Computed values

According to DFT (PBEsol), LaYSc2Zn2In2 [P-4m2, tetragonal] has a bulk modulus K of 65 GPa.

At the PET-MAD-S 1.6+D3(BJ) (machine-learned potential) level, FrTlCl3 [Fm-3m, cubic] shows a bulk modulus K of 27 GPa.

According to r2SCAN+rVV10, Sr2Pb4I11Br [Pm, monoclinic] has a bulk modulus K of 13 GPa.

According to hybrid DFT (HSE06), TiMo2W3PtAl [P1, triclinic] has a bulk modulus K of 260 GPa.

At the DFT (PBEsol) level, TiMnIrGe [F-43m, cubic] shows a bulk modulus K of 244 GPa.

At the MACE-MPA-0 (machine-learned potential) level, Cu4CdSn3Bi4 [P-43m] shows a bulk modulus K of 53 GPa.

According to PET-OMat-S (machine-learned potential), MgAg2TeSe4 [Imma, orthorhombic] has a bulk modulus K of 60 GPa.

At the DFT (PBEsol) level, Mn3Ga2Al2 [C2/m, monoclinic] shows a bulk modulus K of 133 GPa.

According to DFT (PBEsol), CaLa4N4 [I4/m, tetragonal] has a bulk modulus K of 76 GPa.

At the PET-OMat-S (machine-learned potential) level, InGa6P3NSb3 [Cm] shows a bulk modulus K of 57 GPa.

At the MACE-MPA-0+D3(BJ) (machine-learned potential) level, SrPbTi6O14 [Pm, monoclinic] shows a bulk modulus K of 133 GPa.

At the PET-OMat-S (machine-learned potential) level, WMnNi2 [I4/mmm, tetragonal] shows a bulk modulus K of 192 GPa.

According to DFT (PBEsol), CaPdPtAu4 [I-4m2] has a bulk modulus K of 146 GPa.

At the PET-OMat-S (machine-learned potential) level, ZrIr2Ni [P4/mmm, tetragonal] shows a bulk modulus K of 238 GPa.

At the MACE-MPA-0 (machine-learned potential) level, CuAsTe3 [Cmc21] (remark: doubtful: the cell is unstable against strain in DFT) shows a bulk modulus K of 45 GPa.

According to DFT (PBEsol), CaZnPH [R-3m, rhombohedral] has a bulk modulus K of 66 GPa.